Formula  System  Functional  Remark  Result
Si-terminated TaSi₂(10-12) slab with one Sn atom substituted for Si in its uppermost atomic plane  -  BEEF-vdW on rescaled rev-vdW-DF2 geometries  the same calculation in rev-vdW-DF2 missed its lab check on pure metals  substitution energy (Sn taken from solid α-Sn, Si returned to solid Si) -0.07 eV; segregation energy (from the like site 4.2 Å deep, negative if this site is favored) -1.94 eV
F in place of one Si atom 4.4 Å below the Co/Si-terminated CoSi(100) surface  -  RPBE on rescaled rev-vdW-DF2 geometries  the same calculation in rev-vdW-DF2 missed its lab check on pure metals; the clean slab may be magnetic  substitution energy (F taken from gaseous HF minus ½ H2, Si returned to solid Si) 4.72 eV
As substituting for one Si atom at a depth of 2.1 Å in Sc-terminated ScSi(010)  axes c < a < b  BEEF-vdW on rescaled rev-vdW-DF2 geometries  the same calculation in rev-vdW-DF2 missed its lab check on pure metals  substitution energy (As taken from gaseous AsH3 minus 3/2 H2, Si returned to solid Si) -0.90 eV; segregation energy (from the like site 5.4 Å deep, negative if this site is favored) 0.00 eV
B in place of one Mo atom 1.7 Å below the Si-terminated hexagonal MoSi2(10-11) surface  B relaxes off the site  RPBE on rescaled rev-vdW-DF2 geometries  the same calculation in rev-vdW-DF2 missed its lab check on pure metals  substitution energy (B taken from gaseous BH3 minus 3/2 H2, Mo returned to solid Mo) 1.80 eV
Ti in place of one Al atom 2.1 Å below the Al/Ru-terminated RuAl(110) surface  -  rev-vdW-DF2  this method missed its lab check on pure metals  substitution energy (Ti taken from solid Ti, Al returned to solid Al) -0.67 eV; segregation energy (from the like site 4.2 Å deep, negative if this site is favored) -0.04 eV
phosphorus substituted for one titanium atom lying 1.3 Å beneath the aluminum-terminated (110) surface of gamma TiAl  4-atom cell indexing  RPBE on rescaled rev-vdW-DF2 geometries  the same calculation in rev-vdW-DF2 missed its lab check on pure metals  substitution energy (P taken from gaseous PH3 minus 3/2 H2, Ti returned to solid Ti) -0.18 eV; segregation energy (from the like site 4.2 Å deep, negative if this site is favored) -0.18 eV
Mg in place of one Co atom 0.2 Å below the Al/Co-terminated CoAl(110) surface  Mg relaxes off the site  r2SCAN+rVV10 on rescaled rev-vdW-DF2 geometries  the same calculation in rev-vdW-DF2 missed its lab check on pure metals; the slab may have a lower magnetic state  substitution energy (Mg taken from solid Mg, Co returned to ferromagnetic solid Co) -0.18 eV; segregation energy (from the like site 4.1 Å deep, negative if this site is favored) -2.72 eV
CsCl-type RuSi(110) slab with one W-for-Si substitution 4.2 Å below its Ru/Si-terminated surface  -  r2SCAN+rVV10 on rescaled rev-vdW-DF2 geometries  the same calculation in rev-vdW-DF2 missed its lab check on pure metals  substitution energy (W taken from solid W, Si returned to solid Si) 2.25 eV
Ir in place of one Si atom in the top plane of the Si-terminated CoSi2(111) surface  Ir relaxes off the site  BEEF-vdW on rescaled rev-vdW-DF2 geometries  the same calculation in rev-vdW-DF2 missed its lab check on pure metals; the thin clean slab is slightly more stable with its upper planes slid  substitution energy (Ir taken from solid Ir, Si returned to solid Si) 0.30 eV; segregation energy (from the like site 6.1 Å deep, negative if this site is favored) -0.06 eV
Si/Ti-terminated TiSi(210) with one Si atom 3.4 Å below the surface replaced by B  axes b < c < a  r2SCAN+rVV10 on rescaled rev-vdW-DF2 geometries  the same calculation in rev-vdW-DF2 missed its lab check on pure metals  substitution energy (B taken from gaseous BH3 minus 3/2 H2, Si returned to solid Si) -0.62 eV; segregation energy (from the like site 5.0 Å deep, negative if this site is favored) -0.11 eV
Ni/Si-terminated NiSi(111) with one Ni atom 0.5 Å below the surface replaced by Ga  cell edges b₀ < a₀ < c₀  r2SCAN+rVV10 on rescaled rev-vdW-DF2 geometries  the same calculation in rev-vdW-DF2 missed its lab check on pure metals; a host atom moved far off its site  substitution energy (Ga taken from gaseous GaH3 minus 3/2 H2, Ni returned to ferromagnetic solid Ni) -1.06 eV; segregation energy (from the like site 4.0 Å deep, negative if this site is favored) -1.94 eV
Ru(10-10) with one Ru atom 4.6 Å below the surface replaced by Ge  -  BEEF-vdW on rescaled rev-vdW-DF2 geometries  the same calculation in rev-vdW-DF2 missed its lab check on pure metals  substitution energy (Ge taken from solid Ge, Ru returned to solid Ru) 0.26 eV
Al/Sc-terminated Al₃Sc(111) with one Al atom 2.5 Å below the surface replaced by Ag  -  BEEF-vdW on rescaled rev-vdW-DF2 geometries  the same calculation in rev-vdW-DF2 missed its lab check on pure metals  substitution energy (Ag taken from solid Ag, Al returned to solid Al) 0.59 eV; segregation energy (from the like site 4.9 Å deep, negative if this site is favored) 0.14 eV
In substituting for one Ir atom at a depth of 3.5 Å in Si-terminated IrSi(011)  cell edges b₀ < a₀ < c₀  rev-vdW-DF2  this method missed its lab check on pure metals; a whole plane shifted sideways, so it may depend on the slab's size  substitution energy (In taken from gaseous InH3 minus 3/2 H2, Ir returned to solid Ir) -0.39 eV
W(110) with one W atom 4.4 Å below the surface replaced by Ag  -  rev-vdW-DF2  this method missed its lab check on pure metals  substitution energy (Ag taken from solid Ag, W returned to solid W) 2.38 eV
NbSi₂(10-12) slab containing one Si_Nb antisite defect 1.2 Å from its Si-terminated surface  Si shifts off the site during geometry optimization  rev-vdW-DF2  this method missed its lab check on pure metals  substitution energy (Si taken from solid Si, Nb returned to solid Nb) 2.39 eV; segregation energy (from the like site 4.1 Å deep, negative if this site is favored) -1.58 eV
Cu in place of one W atom 1.2 Å below the Si-terminated tetragonal WSi2(112) surface  -  r2SCAN+rVV10 on rescaled rev-vdW-DF2 geometries  the same calculation in rev-vdW-DF2 missed its lab check on pure metals  substitution energy (Cu taken from solid Cu, W returned to solid W) 2.18 eV; segregation energy (from the like site 5.1 Å deep, negative if this site is favored) -0.44 eV
Cl substituting for one Ni atom at a depth of 3.8 Å in Si-terminated NiSi₂(111)  Cl shifts off the site during geometry optimization  r2SCAN+rVV10 on rescaled rev-vdW-DF2 geometries  the same calculation in rev-vdW-DF2 missed its lab check on pure metals  substitution energy (Cl taken from gaseous HCl minus ½ H2, Ni returned to ferromagnetic solid Ni) 6.12 eV
S-substituted C54-TiSi₂(111) (Si-terminated, one Si → S, site depth 3.1 Å)  unit cell with a < b < c  r2SCAN+rVV10 on rescaled rev-vdW-DF2 geometries  the same calculation in rev-vdW-DF2 missed its lab check on pure metals; the clean surface is partly reconstructed  substitution energy (S taken from gaseous H2S minus H2, Si returned to solid Si) 0.10 eV; segregation energy (from the like site 4.4 Å deep, negative if this site is favored) 0.02 eV
Hf-doped Nb(110) (one substitutional Hf in the topmost layer)  -  BEEF-vdW on rescaled rev-vdW-DF2 geometries  the same calculation in rev-vdW-DF2 missed its lab check on pure metals  substitution energy (Hf taken from solid Hf, Nb returned to solid Nb) -0.13 eV; segregation energy (from the like site 4.6 Å deep, negative if this site is favored) -0.36 eV
substitutional Ni at a lattice site 2.2 Å below the stepped Rh(211) surface  -  r2SCAN+rVV10 on rescaled rev-vdW-DF2 geometries  the same calculation in rev-vdW-DF2 missed its lab check on pure metals; the slab may have a lower magnetic state  substitution energy (Ni taken from ferromagnetic solid Ni, Rh returned to solid Rh) 0.11 eV; segregation energy (from the like site 4.5 Å deep, negative if this site is favored) -0.18 eV
Al in place of one Si atom 3.2 Å below the Si-terminated Mo3Si(110) surface  -  RPBE on rescaled rev-vdW-DF2 geometries  the same calculation in rev-vdW-DF2 missed its lab check on pure metals  substitution energy (Al taken from solid Al, Si returned to solid Si) 0.24 eV
Sn occupying a single Si vacancy 3.5 Å below the δ-Ni₂Si(100) surface with Ni termination  cell edges b₀ < a₀ < c₀  r2SCAN+rVV10 on rescaled rev-vdW-DF2 geometries  the same calculation in rev-vdW-DF2 missed its lab check on pure metals; the clean slab may be magnetic  substitution energy (Sn taken from solid α-Sn, Si returned to solid Si) 1.89 eV
Al-terminated Al₃Ti(110) surface with one Al atom at 5.4 Å depth replaced by N  N shifts off the site during geometry optimization  BEEF-vdW on rescaled rev-vdW-DF2 geometries  the same calculation in rev-vdW-DF2 missed its lab check on pure metals  substitution energy (N taken from gaseous NH3 minus 3/2 H2, Al returned to solid Al) 1.73 eV